Calculated properties

PdCo₄(010) slab (Immm, #71), 3.5-Å-thick slab; PBE (remark: doubtful); mean density of states in a window of roughly ±0.2 eV centred on E_F 1.222 states/eV per atom
PtSeTe (P3m1, #156); PBE; mean density of states in a window of roughly ±0.2 eV centred on E_F 0.374 states/eV per atom
Li2RhGa (F-43m), (110) surface, 6.3 Å film; PBE; mean density of states in a window of roughly ±0.2 eV centred on E_F 0.247 states/eV per atom
Cu₂Ni(001) slab (I4/mmm, #139), 21.1-Å-thick slab; PBEsol (remark: doubtful); mean density of states in a window of roughly ±0.2 eV centred on E_F 0.675 states/eV per atom
fluorite-type CuAl₂(111) slab (Fm-3m, #225), 6.6-Å-thick slab; PBEsol; mean density of states in a window of roughly ±0.2 eV centred on E_F 0.546 states/eV per atom
NiPtSi₂(110) slab (P4mm, #99), 9.2-Å-thick slab; PBEsol (remark: doubtful: the cells may differ in a second way, such as a distortion that only some of them made, so their differences needn't come from the stated change); mean density of states in a window of roughly ±0.2 eV centred on E_F 0.214 states/eV per atom
orthorhombic nickel monosilicide(100) slab (Pnma, #62), 5.1-Å-thick slab; PBEsol; mean density of states in a window of roughly ±0.2 eV centred on E_F 0.718 states/eV per atom
TaS₂ (tantalum disulphide) (R-3m, #166); PBE+D3(BJ); mean density of states in a window of roughly ±0.2 eV centred on E_F 0.472 states/eV per atom